DFT results

[r2SCAN meta-GGA] MoNiCu (P-6m2), (11-20) surface, 10.2 Å film: surface energy = 2.7 J m⁻²
[HSEsol] Se₂Te, Po-on-Te substitution (Po_Te) in a sheet, 1 out of 12 (remark: doubtful: the cells may differ in a second way, such as a distortion that only some of them made, so their differences needn't come from the stated change): IP = 5.8 eV
[HISS] orthorhombic NdTe₃ (#63): magnetization M = 0.8 μB per atom
[SevenNet-l3i5 (machine-learned potential)] tetragonal CuPt₈ (#139): V/N = 15 Å³/atom
[r2SCAN meta-GGA] Ba8Pt3Pd2 (C2/m), (110) surface, 22.9 Å film: near-Fermi-level density of states (DOS, window half-width ≈ 0.2 eV) = 0.493 states/eV per atom
[ωB97X] LiF2H (P63/mmc), neutral H vacancy, 32-atom cell (remark: doubtful): computed widest gap in the density of states around E_F = 9.678 eV
[TASK] Mg2SiO4 (P-3m1), Bi substituting for Si, 1 in 6: total magnetic moment per cell = 0.994 μ_B, highest spin moment of any atom = 0.286 μ_B
[DFT (PBEsol)] hexagonal Ga₃Mg₃Pd₂Rh (#189), Cd-on-Mg substitution (Cd_Mg), 1 out of 9: near-Fermi-level density of states (DOS, window half-width ≈ 0.4 eV) = 0.410 states/eV per atom
[PBEsol+D3(BJ)] rhombohedral As₂Te₃, S-on-As substitution (S_As), 1 out of 14: computed widest gap in the density of states around E_F = 0.316 eV, computed HOMO-LUMO gap = 0.000 eV; vs experiment: undoped As2Te3 (amorphous): optical gap 0.83 eV (300 K, liquid quenched)
[MVS] trigonal AsAu₂Ca₂Sb (#156), (112̄0) facet, thickness t = 9.0 Å: electron affinity χ = 3.0 eV
[r2SCAN meta-GGA] orthorhombic PbS₂Sn (#59), (100) facet, thickness t = 4.1 Å (remark: doubtful: it includes the strain energy of another functional's geometry): surface energy = 0.1 J m⁻²
[DFT (PBEsol)] tetragonal CaHf₄Zn₅ (#123): near-Fermi-level density of states (DOS, window half-width ≈ 0.2 eV) = 0.431 states/eV per atom, G_H = 46.42 GPa, Hill-averaged Young's modulus = 120.4 GPa, elastic constant C11 = 128.1 GPa, elastic constant C12 = 84.73 GPa, elastic constant C13 = 80.70 GPa
[DFT (PBEsol)] MnSe (P63/mmc), (11-20) surface, 3.8 Å film (remark: not the ground state): work function = 4.7 eV
[HSE06 hybrid DFT] trigonal CoSTe (#156), atomically thin sheet, 2-layer stack (remark: doubtful): work function = 4.9 eV
[DFT (PBEsol)] hexagonal Al₅Mo (#182), Mn-on-Al substitution (Mn_Al) (site 1 of 3), 1 out of 30: near-Fermi-level density of states (DOS, window half-width ≈ 0.4 eV) = 0.299 states/eV per atom, electron spin polarization in an energy window around E_F = 12.72 %, total magnetic moment per cell = 4.007 μ_B, highest spin moment of any atom = 3.205 μ_B
[HSE06 hybrid DFT] RbBaBr3 (Pmmn): V/N = 41 Å³/atom
[DFT (PBEsol)] zinc-blende MgSe (F-43m), Si substituting for Mg, 3.7% Si (remark: doubtful): computed widest gap in the density of states around E_F = 1.329 eV; vs experiment: undoped MgSe (zinc blende, F-43m): band gap 4.05 eV (300 K)
[HISS] tetragonal AlMoNbTi (#99): near-Fermi-level density of states (DOS, window half-width ≈ 0.4 eV) = 0.352 states/eV per atom
[DFT (PBEsol)] orthorhombic FePt₂V (#59) (remark: doubtful): V/N = 13 Å³/atom
[PET-OMat-S (machine-learned potential)] MnPt3 (P63/mmc), (0001) surface, 4.5 Å film: surface energy = 1.5 J m⁻²
[DFT (PBEsol)] monoclinic GeMo₂Si₅Ti (#5): near-Fermi-level density of states (DOS, window half-width ≈ 0.4 eV) = 0.379 states/eV per atom, ΔE_mix vs. C222 TiMo₂Ge₆ and C222 TiMo₂Si₆ = 12.78 meV/atom
[DFT (PBEsol)] tetragonal FeTaTi₂ (#123): elastic constant C13 = 139.2 GPa, elastic constant C33 = 222.8 GPa, elastic constant C44 = 78.15 GPa, Poisson's ratio ν_H in the Hill approximation = 0.335, longitudinal wave speed c_L in a polycrystal = 5.334 km/s, transverse wave speed c_T in a polycrystalline solid = 2.658 km/s
[HSE06 hybrid DFT] cubic Cs₆NbPo₈Ta (#215) (remark: doubtful: it includes the strain energy of another functional's geometry): ΔE_mix vs. I4̄3m Cs₃TaPo₄ and I4̄3m Cs₃NbPo₄ = -0.009 meV/atom
[PET-OMat-S (machine-learned potential)] hexagonal LaSc₆Y (#187): heat of formation = 0.0 eV per atom
[r2SCAN meta-GGA] TaPt5 (Cmmm): cell length a = 3.932 Å, b-axis length = 11.83 Å, lattice parameter c = 4.010 Å, density = 20.58 g/cm^3, average distance from each atom to its closest neighbor = 2.738 Å, minimum atomic pair distance r_min = 2.716 Å
[HSE06 hybrid DFT] Ba6IrO2 (C2/m), (010) surface, 4.4 Å film: computed VBM–CBM gap = 0.0 eV
[DFT (PBEsol)] B3Si (Imma), Cr substituting for B (site 2 of 4), 1 in 24: total magnetic moment per cell = 3 μ_B, highest spin moment of any atom = 2.235 μ_B
[DFT (PBEsol)] Ba5InAl5 (P-6m2), neutral C interstitial, 33-atom cell: near-Fermi-level density of states (DOS, window half-width ≈ 0.4 eV) = 0.668 states/eV per atom
[DFT (PBEsol)] tetragonal Ge₃Ta₄V (#140), (101) facet, thickness t = 11.1 Å: surface energy = 2.2 J m⁻²
[PET-OMAD-S+D3(BJ) (machine-learned potential)] monoclinic MoReSe₆Ta (#8): lowest q = 0 optical phonon frequency ν_opt (minus sign if imaginary) = 80.18 1/cm
[OFR2] tetragonal Nb₅Se₄ (#87), N-on-Se substitution (N_Se), 1 out of 12: near-Fermi-level density of states (DOS, window half-width ≈ 0.4 eV) = 0.529 states/eV per atom
[DFT (PBEsol)] chalcopyrite CdSiAs2 (I-42d), Te substituting for Cd, 1 in 8: energy of substitution = 1.8 eV